Simulation summary

Ni2AuZn4 (I4/mmm) by DFT-r2SCAN -> magnitude of the Au quadrupole coupling constant 259 MHz, max. NQR freq. (Au) 129 MHz
TaS5 (P2_1/m), conduction electrons by HSE06 + SOC -> Seebeck coefficient S at T = 600 K and doping concentration 1e+21 cm⁻³ -6 μV/K
FeNi4Pt4 (I4/mmm) by r2SCAN + SOC -> Fe orbital moment for magnetization along the c axis 0.068 μ_B, Ni orbital moment for magnetization along the c axis 0.033 μ_B, Pt orbital moment for magnetization along the c axis 0.083 μ_B, orbital moment per Fe atom (M ∥ a) 0.058 μ_B, orbital moment per Ni atom (M ∥ a) 0.018 μ_B, orbital moment per Pt atom (M ∥ a) 0.093 μ_B
Zr6AuIn (P4/mmm) by DFT-r2SCAN -> Vzz at the Au nucleus -1.11 ×10²¹ V/m², gold electric field gradient (EFG) asymmetry parameter 0.00, magnitude of the Au quadrupole coupling constant 14.7 MHz, max. NQR freq. (Au) 7.36 MHz
Fe2AuO (Ima2), 197Au Mössbauer effect by DFT-r2SCAN -> Au quadrupole splitting 0.97 mm/s, Vzz at the Au nucleus 8.31 ×10²¹ V/m², gold electric field gradient (EFG) asymmetry parameter 0.80
Fe2Rh3Ir3 (Pmmm) by DFT-r2SCAN -> iron electric field gradient (EFG) asymmetry parameter 0.00
Y3Ir2In (P4/mmm) by DFT-r2SCAN -> Vzz at the Ir nucleus 5.97 ×10²¹ V/m², iridium electric field gradient (EFG) asymmetry parameter 0.00, magnitude of the Ir quadrupole coupling constant 118 MHz, max. NQR freq. (Ir) 58.9 MHz
V3AsN (Cmcm) by r2SCAN + SOC -> MAE/V 0.021 MJ/m³, MCA energy 0.0040 meV per magnetic atom